DFT results

With DFT-r2SCAN, we obtain for Cu3MnS4 (P-43m) a distance between the nearest manganese and sulfur atoms of 2.18 Å and a distance between the nearest copper and sulfur atoms of 2.29 Å.
With DFT-r2SCAN, we obtain for tetragonal Yb2IrIn8 intermetallic (No. 123) a distance between the nearest iridium and indium atoms of 2.75 Å, a closest In–In contact distance of 3.00 Å and a distance between the nearest ytterbium and indium atoms of 3.20 Å.
With r2SCAN+rVV10, we obtain for cubic cesium lanthanum copper chloride (Cs2LaCuCl6) (No. 225) a distance between the nearest copper and chlorine atoms of 2.51 Å, a distance between the nearest lanthanum and chlorine atoms of 2.76 Å and a distance between the nearest cesium and chlorine atoms of 3.73 Å.
With DFT-r2SCAN, we obtain for CaRuRh2Ga4 (R-3m) a distance between the nearest rhodium and gallium atoms of 2.50 Å, a distance between the nearest ruthenium and gallium atoms of 2.53 Å and a distance between the nearest calcium and gallium atoms of 3.09 Å.
With r2SCAN+rVV10, we obtain for orthorhombic potassium bismuth telluride (K8Bi2Te) (No. 71) a distance between the nearest potassium and tellurium atoms of 3.49 Å, a closest K–K contact distance of 3.55 Å and a distance between the nearest potassium and bismuth atoms of 3.61 Å.
With DFT-r2SCAN, we obtain for orthorhombic Y6Fe2Al intermetallic (No. 71) a closest Fe–Fe contact distance of 2.19 Å, a distance between the nearest yttrium and iron atoms of 2.85 Å and a distance between the nearest yttrium and aluminum atoms of 3.07 Å.
Calculations on NaScPuBr6 (P-31c) with r2SCAN+rVV10 yield a distance between the nearest scandium and bromine atoms of 2.68 Å, a distance between the nearest plutonium and bromine atoms of 2.94 Å and a distance between the nearest sodium and bromine atoms of 2.95 Å.
Calculations on MgGa2Se4 (I-42m) with r2SCAN+rVV10 yield a distance between the nearest gallium and selenium atoms of 2.43 Å and a distance between the nearest magnesium and selenium atoms of 2.56 Å.
Calculations on triclinic Dy2O13Te5 (No. 2) with r2SCAN+rVV10 yield a distance between the nearest tellurium and oxygen atoms of 1.86 Å and a distance between the nearest dysprosium and oxygen atoms of 2.20 Å.
Calculations on orthorhombic K2Se2TeZr (No. 63) with r2SCAN+rVV10 yield a distance between the nearest zirconium and selenium atoms of 2.65 Å, a distance between the nearest zirconium and tellurium atoms of 2.69 Å and a distance between the nearest potassium and selenium atoms of 3.31 Å.
With r2SCAN+U, we obtain for Cu2Mn3O8 (C2/m) a distance between the nearest manganese and oxygen atoms of 1.84 Å and a distance between the nearest copper and oxygen atoms of 1.97 Å.
Calculations on orthorhombic perovskite potassium manganese trifluoride (No. 62) with r2SCAN+U yield a distance between the nearest manganese and fluorine atoms of 2.11 Å and a distance between the nearest potassium and fluorine atoms of 2.72 Å.
Calculations on rhombohedral sodium silver actinium chloride (NaAg2AcCl6) (No. 146) with r2SCAN+rVV10 yield a distance between the nearest silver and chlorine atoms of 2.67 Å, a distance between the nearest sodium and chlorine atoms of 2.75 Å and a distance between the nearest actinium and chlorine atoms of 2.87 Å.
With DFT-r2SCAN, we obtain for monoclinic calcium scandium neptunium nitride (Ca3Sc2NpN6) (No. 12) a distance between the nearest neptunium and nitrogen atoms of 2.18 Å, a distance between the nearest scandium and nitrogen atoms of 2.29 Å and a distance between the nearest calcium and nitrogen atoms of 2.47 Å.
With DFT-r2SCAN, we obtain for Ti3NiRhIrGa3 (P-6) a distance between the nearest nickel and gallium atoms of 2.43 Å, a distance between the nearest rhodium and gallium atoms of 2.60 Å, a distance between the nearest iridium and gallium atoms of 2.63 Å and a distance between the nearest titanium and iridium atoms of 2.66 Å.
With r2SCAN+rVV10, we obtain for triclinic C20H18F8I2N4O2 (No. 2) a distance between the nearest hydrogen and nitrogen atoms of 1.02 Å, a distance between the nearest carbon and hydrogen atoms of 1.08 Å, a distance between the nearest carbon and oxygen atoms of 1.24 Å, a distance between the nearest carbon and nitrogen atoms of 1.33 Å, a distance between the nearest carbon and fluorine atoms of 1.35 Å and a closest C–C contact distance of 1.39 Å.
Calculations on monoclinic Sr3Pt3Ga intermetallic (No. 12) with DFT-r2SCAN yield a distance between the nearest platinum and gallium atoms of 2.54 Å, a closest Pt–Pt contact distance of 2.74 Å and a distance between the nearest strontium and platinum atoms of 3.11 Å.
With r2SCAN+U+rVV10, we obtain for monoclinic cesium cobalt chloride (CsCo2Cl7) (No. 11) a distance between the nearest cobalt and chlorine atoms of 2.19 Å and a distance between the nearest cesium and chlorine atoms of 3.53 Å.
With r2SCAN+U, we obtain for monoclinic cesium chromium oxide (Cs6Cr2O7) (No. 14) a distance between the nearest chromium and oxygen atoms of 1.76 Å and a distance between the nearest cesium and oxygen atoms of 2.96 Å.
With DFT-r2SCAN, we obtain for orthorhombic CrRh6In5 intermetallic (No. 65) a distance between the nearest rhodium and indium atoms of 2.70 Å and a distance between the nearest chromium and rhodium atoms of 2.74 Å.
Calculations on rhombohedral thallium silver gallium chloride (TlAgGa2Cl8) (No. 148) with r2SCAN+rVV10 yield a distance between the nearest gallium and chlorine atoms of 2.18 Å, a distance between the nearest silver and chlorine atoms of 2.74 Å and a distance between the nearest thallium and chlorine atoms of 3.49 Å.
With r2SCAN+rVV10, we obtain for InSn2Bi (Pmmn) a distance between the nearest indium and bismuth atoms of 3.06 Å and a closest Sn–Sn contact distance of 3.06 Å.
With r2SCAN+rVV10, we obtain for monoclinic PuSe4TeTl2 (No. 10) a distance between the nearest plutonium and selenium atoms of 2.79 Å, a distance between the nearest tellurium and selenium atoms of 2.84 Å and a distance between the nearest thallium and selenium atoms of 3.11 Å.
Calculations on orthorhombic Br9Nb2S4Tl5 (No. 71) with r2SCAN+rVV10 yield a closest S–S contact distance of 2.01 Å, a distance between the nearest niobium and sulfur atoms of 2.50 Å, a distance between the nearest niobium and bromine atoms of 2.68 Å and a distance between the nearest thallium and bromine atoms of 3.20 Å.